Calculated properties

* elementary step SiH<sub>3</sub>CH<sub>3</sub>* → CH<sub>3</sub>* + SiH<sub>3</sub>* on the Si-terminated tetragonal WSi<sub>2</sub>(112) slab bearing 8.0 Cl per nm², 1.24 nm² cell: harmonic transition-state theory on rev-vdW-DF2 (remark: this method missed its lab check on clean surfaces' barriers; the layer has a lower arrangement that the search missed; the surface itself rearranges; counts from the reactant's rearranged layer; the top may be too high, as its layer is in a higher form than the reactant's; may include a further rebuilding of the surface; only an estimate, as no saddle converged) log10 of the probability of reaction per impinging gas molecule at 300 °C, provided the layer does not block it -29.4
* F diffusion along the Σ17 (530)[001] symmetric tilt grain boundary in bcc Mo: GGA-PBEsol (remark: the same calculation in r2SCAN missed its lab check) diffusion activation energy along [001], including any defect formation 0.78 eV, diffusion activation energy along [3-50], including any defect formation 1.48 eV, change in diffusion activation energy from bulk to boundary (direction of lowest activation energy) 0.13 eV, difference between grain-boundary and bulk activation energies plus segregation energy (lowest-barrier direction) -2.08 eV
* monoclinic ZrO<sub>2</sub> (space group P2<sub>1</sub>/c), (Si<sub>Zr</sub> + Y<sub>Zr</sub>) complex, charge -1: r2SCAN meta-GGA (remark: such values missed their lab check) initial-state O 1s BE shift vs. pristine bulk (one atom at 2.9 Å from the defect center, highest-valued of 3 distinct environments there) 0.39 eV, O 1s E<sub>B</sub>(defective) − E<sub>B</sub>(pristine) in the initial-state picture for an atom 3.2 Å from the defect centre -0.58 eV, O 1s E<sub>B</sub>(defective) − E<sub>B</sub>(pristine) in the initial-state picture for an atom 3.3 Å from the defect centre -0.40 eV, O 1s E<sub>B</sub>(defective) − E<sub>B</sub>(pristine) in the initial-state picture for an atom 3.5 Å from the defect centre 0.36 eV, O 1s E<sub>B</sub>(defective) − E<sub>B</sub>(pristine) in the initial-state picture for an atom 3.8 Å from the defect centre -0.33 eV, O 1s E<sub>B</sub>(defective) − E<sub>B</sub>(pristine) in the initial-state picture for an atom 4.1 Å from the defect centre -0.70 eV
* freestanding 1L h-BN, one impact of a neutral 5 eV F atom, incident along the normal, on a line that passes 0.71 Å from B at the top and 0.73 Å from N at the top, slab at 0 K: r2SCAN molecular dynamics (remark: one trajectory, not a mean) E<sub>kin</sub> of the remaining atoms at the final time step (238 fs) 2.37 eV, final potential energy gain after 238 fs 1.74 eV, energy dissipated by the damping representing the surrounding solid by the end of the 238 fs run 0.90 eV
* CH<sub>2</sub>NH<sub>2</sub> on Si/Ti-terminated Ti<sub>5</sub>Si<sub>3</sub>(0001): rev-vdW-DF2 (remark: the program warned about an electronic state) shortest C–Ti bond length between adsorbate and surface 2.36 angstrom, shortest N–Ti bond length between adsorbate and surface 2.14 angstrom, carbon–hydrogen bond length in the adsorbate 1.13 angstrom, carbon–nitrogen bond length in the adsorbate 1.49 angstrom, nitrogen–hydrogen bond length in the adsorbate 1.02 angstrom
* amorphous In-Ga-Zn oxide (In:Ga:Zn = 1:4:1), O atom (bonded to 1 In and 2 Ga; 3.43 Å from the defect) at interstitial H (charge -1; as H on metal; nearest metals In at 1.9 Å, In at 2.1 Å, Ga at 2.8 Å, In at 3.0 Å and Ga at 3.0 Å): LAK on r2SCAN geometries (remark: such values missed their lab check; a learned potential made the glass; usually not the lowest form at this charge) ¹⁷O NMR quadrupolar coupling parameter C_Q 4.79 MHz
* bare tetragonal SrTiO3(001), TiO2-ended, ordered monolayer of the sulfonic acid C4H10O3S (R-SO3H → RSO3* + H*, R = butyl, H* on a surface anion), 2.2 molecules per nm², 2 per cell: BEEF-vdW on rev-vdW-DF2 geometries (remark: this kind of calculation missed its lab check; such changes were mostly too negative) work function change upon coating (vacuum level shift, no band bending) -0.04 eV
* rhombohedral BaTiO<sub>3</sub> (space group R3m), P<sub>i</sub>, with the pure elements as reservoirs: HSE06 hybrid DFT (remark: a lower state may be missing; not checked against measurements) E<sub>form</sub> (E<sub>F</sub> at midgap) 0.99 eV, preferred defect charge q with the electron chemical potential at mid-gap 3 e, defect formation energy ΔH<sub>D</sub>,q (q = +3, E<sub>F</sub> = E<sub>V</sub>) -5.25 eV, defect formation energy ΔH<sub>D</sub>,q (q = +2, E<sub>F</sub> = E<sub>V</sub>) -1.65 eV, defect formation energy ΔH<sub>D</sub>,q (q = -1, E<sub>F</sub> = E<sub>V</sub>) 9.58 eV
* MeOH adsorbed on fluorinated wurtzite ZnO(0001), with 5.6 bridging F per nm², coverage 0.92 per nm², intact: HSE06-D3//r2SCAN+rVV10 (remark: not checked against measurements; the slab has an unscreened polarization field; a bond of the surface opens) adsorption energy (negative if bound) -1.25 eV
* the reaction CN* → C* + N* on Sc/Si-terminated ScSi(010) (axes c < a < b): r2SCAN+rVV10//rev-vdW-DF2 (remark: the same calculation in rev-vdW-DF2 missed its lab check) forward activation barrier from the adsorbed reactant 2.06 eV
* MgAl<sub>2</sub>O<sub>4</sub> spinel, Ni<sub>i</sub>: r2SCAN with HSE06 band edges (remark: a lower state may be missing; the carriers may be the host's own; a charge may not be stable; a further charge may be stable) maximum stable charge state, q<sub>max</sub> 4 e
* OsAl (space group Pm-3m), Ta<sub>Os</sub>, rich limits set by the pure elements or spontaneous vacancies, ignoring other compounds: optB86b-vdW on r2SCAN geometries (remark: not checked against measurements) solution energy of Ta under Os-rich conditions, relative to bulk Ta 0.41 eV, solution energy of Ta under Al-rich conditions, relative to bulk Ta -0.33 eV